Compound	Space group	Case	Theory	Result
GeS$_{2}$	P4$_{2}$/nmc, no. 137	-	r²SCAN+D4	net spin moment 0.0 μ_B/atom
TaPtAl	F$\bar{4}$3m, no. 216	temperature: 300	Boltzmann equation in r²SCAN	r²SCAN-calculated mean κ$_{ph}$ at 300 K 57.9 W/mK; smallest eigenvalue of the κ$_{L}$ tensor at 300 K (r2SCAN-BTE) 57.91 W/mK; lattice thermal conductivity anisotropy ratio κ$_{max}$/κ$_{min}$ at 300 K (BTE, r2SCAN) 1.00; mean relative phonon linewidth at 300 K (BTE, r2SCAN) 0.18 %; relative coherence contribution to the lattice thermal conductivity at 300 K (BTE, r2SCAN) 0.16 %
MgZnS$_{2}$	I$\bar{4}$2d, no. 122	-	DFT-HSE06	ΔE$_{f}$ -1.3 eV atom⁻¹
Ba$_{3}$Al$_{3}$Ge$_{2}$Si	P$\bar{6}$2m, no. 189	spin-orbit: if heavy	isotropic Eliashberg theory in r²SCAN	isotropic Eliashberg T$_{c}$ 8.7 K
Pt$_{6}$SbAsTe$_{2}$	P$\bar{6}$m2, no. 187	-	r²SCAN+D4	ΔE$_{f}$ -0.2 eV atom⁻¹
Zr$_{6}$ReOs$_{2}$	I4/mcm, no. 140	-	DFT-r2SCAN	ρ 9.98 g/cm3; decomposition energy (negative if stable) 63 meV/atom; atomization energy per atom 6.69 eV atom⁻¹; electronic DOS g(E$_{F}$) 0.96 per eV per atom
Li$_{11}$Ni$_{5}$Ge$_{4}$O$_{17}$F$_{3}$	P$\bar{1}$, no. 2	-	DFT-r2SCAN	mean atomic volume 8 A^3/atom
As$_{2}$O$_{2}$S	P1, no. 1	-	r²SCAN+rVV10	mean atomic volume 21 A^3/atom
AgFe2Se3	Pnma	-	DFT-r2SCAN	ΔE$_{f}$ -0.3 eV atom⁻¹
PbPt$_{2}$Al$_{4}$O$_{11}$	P6$_{3}$mc, no. 186	-	DFT-r2SCAN	elastic shear modulus 97.3 GPa; modulus of elasticity in tension 247 GPa
Cu$_{2}$Sc$_{2}$O$_{2}$SeS	P4mm, no. 99	-	DFT-HSE06	calculated E$_{g}$ 2.4 eV
(01$\bar{1}$2)-oriented ReBr$_{3}$ surface	R$\bar{3}$m, no. 166	-	DFT-r2SCAN	specific surface energy 0.0 J m⁻²